First-principles data

* BaNi2Rh (R3m, No. 160): r²SCAN mean atoms-in-molecules (AIM) basin volume for Ba 28.4 Å3, mean atoms-in-molecules (AIM) basin volume for Ni 16.8 Å3, mean atoms-in-molecules (AIM) basin volume for Rh 21.8 Å3
* Rb2NaCrCl6 (Fm-3m, No. 225): r2SCAN + spin-orbit coupling μ_orb of Cr (spins ∥ c) -0.018 μB, local orbital moment on Cr for spin quantisation along the a axis -0.018 μB
* Pt2IrSe6 (C2/m, No. 12): r2SCAN+rVV10 cell volume per atom 21.8 Å3/atom
* Nb2Mn3Ge (P63/mmc, No. 194): r²SCAN (remark: metallic, and in good metals electrons carry most of the heat) ratio of bulk to shear moduli (K/G) 1.26, v_l 5.75 km s⁻¹, S-wave velocity V_S 3.57 km s⁻¹, average elastic wave velocity v_m 3.93 km s⁻¹, T_Debye 478 K, lower limit of lattice thermal conductivity 1.2 W m⁻¹ K⁻¹
* BaSrAuGe2Si (Fmmm, No. 69): r²SCAN N(E_F) with SOC 0.16 per eV per atom
* Cs2KAgF6 (Fm-3m): r2SCAN shifted to the HSE06 gap direct absorption edge (α = 10 μm⁻¹) 3.12 eV, direct absorption coefficient at 589 nm 0.00 per μm, ideal solar cell efficiency for a 0.5 μm thick absorber with direct absorption only 1.1 %
* Sc3ZrRh (C2/m): r²SCAN formation enthalpy -0.39 eV/atom
* AcMnAsO6 (P312): r2SCAN+U effective mass of electrons in the (001) plane 14 m0, m_e*[001] 7.6 m0